{"compound": "the aqueous conversion of [TaO(C6H8N3O2)(OH)2] (distorted octahedral, singlet, ligand bound by 1 amine N, 1 carboxyl O and 1 ring N, protonated at ring N) to [TaO(C6H9N3O2)(OH)3] (octahedral, singlet, ligand bound by 1 amine N and 1 carboxyl O, protonated at ring N ×2)", "system": "balanced by liquid water; ligand, in any protonation state: L-histidinate", "method": "LC-ωPBE-D3(BJ)/SMD//B3LYP-D4 with no outer waters", "remark": "not checked against measurements", "standard-state Gibbs free energy change (25 °C) [kJ mol⁻¹]": 28.4}
{"compound": "aqueous conversion of [Pb(C6H6O7)(H2O)5] (distorted pentagonal pyramidal, singlet, ligand bound by 1 carboxyl O, protonated at alcohol O and carboxyl O) to [Pb(C6H6O7)] (trigonal pyramidal, singlet, ligand bound by 1 alcohol OH and 2 carboxyl O, protonated at carboxyl O and coordinated alcohol O)", "system": "balanced by liquid water; ligand, in any protonation state: citrate", "method": "LC-ωPBE-D3(BJ)/SMD//B3LYP-D4 with no outer waters", "remark": "not checked against measurements", "standard-state Gibbs free energy change (25 °C) [kJ mol⁻¹]": -43.1}
{"compound": "aqueous conversion of [La(C2O4)(OH)(H2O)5] (distorted dodecahedral, singlet, ligand bound by 2 carboxyl O) to [La(C2O4)(OH)(H2O)3] (trigonal prismatic, singlet, ligand bound by 2 carboxyl O)", "system": "balanced by liquid water; ligand, in any protonation state: oxalate", "method": "PBE0-D3(BJ)/SMD//B3LYP-D4 with no outer waters", "remark": "not checked against measurements", "standard-state Gibbs free energy change (25 °C) [kJ mol⁻¹]": -12.5}
{"compound": "aqueous conversion of [Y(C2HO4)(H2O)6]²⁺ (square antiprismatic, singlet, ligand bound by 2 carboxyl O, protonated at carboxyl O) to [Y(C2HO4)(H2O)8]²⁺ (capped square antiprismatic, singlet, ligand bound by 1 carboxyl O, protonated at carboxyl O)", "system": "balanced by liquid water; ligand, in any protonation state: oxalate", "method": "PBE0-D3(BJ)/SMD//B3LYP-D4 with no outer waters", "remark": "not checked against measurements", "standard-state Gibbs free energy change (25 °C) [kJ mol⁻¹]": 30.1}